First-principles data

crystal & space group & system & theory & remark & conduction band minimum below the vacuum level [eV] \\
\hline
VAlF5 & Immm & (001) surface, 3.8 Å film & HSE06 & - & 5.61 \\
F6 Li1 Pd1 Rb1 & P312, no. 149 & (11$\bar{2}$0) surface plane, 10.5-Å-thick slab & BEEF-vdW & - & 7.33 \\
Sr2GeNAs & P21/m & (010) surface, 3.9 Å film & LDA & - & 2.75 \\
Br2 S2 Zr1 & P$\bar{1}$, no. 2 & 2D sheet, 1-layer-thick film & r2SCAN+D3(BJ)-ATM & - & 4.54 \\
Bi2 F2 O1 S1 & Pmc2$_1$, no. 26 & (110) surface plane, 6.9-Å-thick slab & HSE06 & - & 3.61 \\
HfSn2S3Se3 & R3 & sheet, 1 layer & HSEsol & doubtful & 5.49 \\
Ga1 In1 N3 Y1 & - & film, in (100) orientation,, around 11 Å in thickness, indices relative to the ordered structure's axes, outermost N exchanged for Sb & mBEEF & - & 4.13 \\
Bi2 S3 & R$\bar{3}$c, no. 167 & (0001) surface plane, 12.4-Å-thick slab & vdW-DF3-opt2 & - & 3.74 \\
Cu1 O2 Rb1 & C2/c, no. 15 & (100) surface plane, 15.9-Å-thick slab & r²SCAN & - & 4.35 \\
As1 B5 P2 Sb2 & R3m, no. 160 & (11$\bar{2}$0) surface plane, 6.9-Å-thick slab & r²SCAN & - & 4.70 \\
Pt3 Se10 Zr2 & C2/m, no. 12 & 2D sheet, 1-layer-thick film & SG4 & - & 4.49 \\
Au1 Ge1 La1 Sr1 & F$\bar{4}$3m, no. 216 & (110) surface plane, 5.3-Å-thick slab & PBEsol & - & 2.68 \\
SrSn2Se3 & P-3m1 & (10-10) surface, 7.4 Å film & HSE06 & - & 4.25 \\
Ga2 P1 Sb1 & I$\bar{4}$2d, no. 122 & (110) surface plane, 4.1-Å-thick slab & PBEsol+D3(BJ) & - & 3.59 \\
Ge1 S3 Sn2 & - & 2D sheet & WC & - & 3.24 \\
Cl6 Li1 Ti1 Tl2 & R$\bar{3}$, no. 148 & (10$\bar{1}$0) surface plane, 4.0-Å-thick slab & PBEsol & doubtful: the smearing may have much effect on the result & 3.77 \\